First-principles data

* MgTaIr2 (#123): mBEEF average volume per atom 15.1 Å3/atom
* Mg2HgZn2Te5 (#160): PBEsol Debye characteristic temperature from elastic data 178.1 K
* YScIn2N4 (#166), +1.6% [0001] uniaxial strain: r2SCAN average volume per atom 13.0 Å3/atom
* W4Mo (C2/m): r2SCAN average volume per atom 15.9 Å3/atom
* TaTiGe2 (#10): r2SCAN+SOC calculated band gap 0.00 eV
* AgAl7 (P4/mmm): HSE06 (remark: doubtful) density of electronic states g(E) within roughly 0.2 eV on either side of the Fermi level 0.322 states/eV per atom
* K2Mg3GeP4 (#21): SCAN (remark: doubtful: it includes the strain energy of another functional's geometry) ΔEf -0.62 eV per atom
* WP2 (#36), ε_biax = -1% in the (100) plane: MACE-MPA-0 (machine-learned potential) softest optical mode frequency at q = 0 (negative if unstable) 104.4 1/cm
* TiCu2Zn (#225): r2SCAN-L density of electronic states g(E) within roughly 0.2 eV on either side of the Fermi level 0.441 states/eV per atom, mean Fermi velocity ⟨vF⟩ 4.257 10⁵ m/s
* Mg2GeSiAs4 (#82): r2SCAN calculated band gap 1.46 eV
* FeGeN2 (#194): PBEsol+DMFT largest persistent d-electron local moment in the paramagnet 1.711 μ_B, maximum short-time (τ = 0) d-shell moment 2.289 μ_B
* Au4CuAl (#65): r2SCAN ΔEf -0.20 eV per atom
* WMnIrRh (#119): PET-OMat-S (machine-learned potential) (remark: not the ground state) second-order elastic constant C44 168.8 GPa, Poisson's ratio (Hill) 0.216, polycrystalline P-wave velocity 4.810 km/s, aggregate shear-wave velocity VS 2.896 km/s, Debye characteristic temperature from elastic data 393.9 K
* SiSn (P3m1), -1.2% biaxial strain in the (10-10) plane: GFN1-xTB (tight binding) energy difference ΔE with respect to the unstrained lattice 2.020 meV per atom, mean in-plane stress σ∥ (positive = tensile) -1.002 GPa
* CuYGeS4 (#82): r2SCAN (remark: doubtful: it relaxed to a cell whose proportions differ from the given one's by over 8%; without LO-TO splitting) highest-frequency Γ mode without LO–TO splitting 401 1/cm
* MgSc2Hf (#123): PET-MAD-S 1.6 (machine-learned potential) average volume per atom 23.7 Å3/atom
* CsBiTe2 (#160): PBEsol electron band mass 0.14 mₑ
* Rh2PtSn (#123): PET-OMat-S (machine-learned potential) average volume per atom 15.9 Å3/atom
* HfPt2Ni (#123): PET-OMat-S (machine-learned potential) average volume per atom 15.3 Å3/atom
* CsRbKP (#216): HSE06 calculated band gap 1.71 eV
* Zr3GeO8 (#47): HSE06 aggregate shear-wave velocity VS 4.306 km/s, Debye characteristic temperature from elastic data 626.1 K
* NaTaN2 (R-3m), at 7.5 GPa: r2SCAN average volume per atom 11.3 Å3/atom
* Nb2CrCu (#225): PET-OMAD-S (machine-learned potential) average volume per atom 14.6 Å3/atom
* ordered In0.25Ga0.75N (#160), strained +2.25% in shear between [1-100] and [11-20]: GFN1-xTB (tight binding) softest optical mode frequency at q = 0 (negative if unstable) 58.98 1/cm